Simulation summary

Within DFT-PBEsol, polar o-HfO2 with 6.25% of the cations replaced by Gd and 1.56% of the O sites left vacant as compensation (film orientation (111), biaxial strain +1%, alloy model: one Hf30Gd2O63 SQS, domain state: single, tensor axes: 1 = long axis, 3 = P direction from the fluorite reference) (remark: not checked against measurements) is found to have an elastic constant C11 of 336 GPa, an elastic constant C22 of 369 GPa, an elastic constant C33 of 366 GPa, an elastic constant C23 of 119 GPa, an elastic constant C13 of 101 GPa and an elastic constant C12 of 129 GPa.
Sn_Zr in monoclinic zirconia (charge +1, spin 1/2, about C1 symmetry, nucleus: O with 1 Sn at 2.03 Å and 2 Zr at 2.06 to 2.17 Å, 2.75 Å from the atom with the most spin) was studied in DD-PBE0 on HSE06 geometries, where its isotropic ¹⁷O hyperfine coupling a equals -2.34 MHz, its axial ¹⁷O hyperfine coupling b (A∥ = a + 2b) equals -4.18 MHz, its quadrupole coupling eQVzz/h of ¹⁷O equals -3.14 MHz and its net spin on the atom (in its Voronoi cell) equals 0.021 electrons.